We ran HSE06 on a Be substitutional on Ge (BeGe) in tetragonal GeHf2 (I4/mcm) (site fraction 1/8) and found that its D(E) averaged from about 0.4 eV below to about 0.4 eV above EF is 0.423 states/eV per atom.
When YRuRh2C (P4/mmm) is calculated with MS-PBEl (remark: doubtful: the average over energy may be far from the value at the Fermi level itself, and can even change the other way), the D(E) averaged from about 0.4 eV below to about 0.4 eV above EF is 0.527 states/eV per atom.
We ran HSE12 on a Cr substitutional on vanadium (Cr_V) in tetragonal Ni9Sc2V (P4/mmm) (site fraction 1/4) and found that its D(E) averaged from about 0.4 eV below to about 0.4 eV above EF is 0.221 states/eV per atom.
We ran r2SCAN on a Rh substitutional on Co (RhCo) (site 1 of 2) in orthorhombic Al4Co2CuNi (Pmm2) (site fraction 1/8) and found that its D(E) averaged from about 0.4 eV below to about 0.4 eV above EF is 0.370 states/eV per atom.
We ran HSE06+D3(BJ) on VSnS4 (C2/m) and found that its D(E) averaged from about 0.4 eV below to about 0.4 eV above EF is 0.109 states/eV per atom and its spin polarisation near the Fermi level is 63.36 %.
When a neutral Ru-on-P antisite (RuP) (6-fold site) in hexagonal P4Ru6Sc (P-6m2) (33-atom supercell) is calculated with PBEsol, the D(E) averaged from about 0.4 eV below to about 0.4 eV above EF is 0.482 states/eV per atom.
We ran optB86b-vdW on tetragonal OPtTi3 (I4/mcm) and found that its D(E) averaged from about 0.4 eV below to about 0.4 eV above EF is 0.982 states/eV per atom.
We ran HSE06 on a Sn substitutional on Al (SnAl) (site 1 of 3) in orthorhombic Al8CoHf2 (Cmmm) (site fraction 1/24) and found that its D(E) averaged from about 0.4 eV below to about 0.4 eV above EF is 0.298 states/eV per atom.
When a Sr substitutional on Ca (SrCa) in tetragonal Au2CaMg2 (I4/mmm) (site fraction 1/5) is calculated with HSE06, the D(E) averaged from about 0.4 eV below to about 0.4 eV above EF is 0.374 states/eV per atom.
When a neutral O vacancy (VO) (site 2 of 2) in tetragonal AtCs4O5 (I4) (30-atom supercell) is calculated with PBEsol (remark: doubtful: the average over energy may be far from the value at the Fermi level itself, and can even change the other way), the D(E) averaged from about 0.4 eV below to about 0.4 eV above EF is 0.208 states/eV per atom.
When an Ag substitutional on In (AgIn) in tetragonal Ca5In (P4/mmm) (site fraction 1/4) is calculated with LDA, the D(E) averaged from about 0.4 eV below to about 0.4 eV above EF is 1.022 states/eV per atom.
When orthorhombic B4Fe5Ni3 (Amm2) is calculated with optPBE-vdW, the D(E) averaged from about 0.4 eV below to about 0.4 eV above EF is 0.778 states/eV per atom, the spin polarisation near the Fermi level is -14.50 % and the largest local magnetic moment (spin contribution) is 1.822 Bohr magnetons.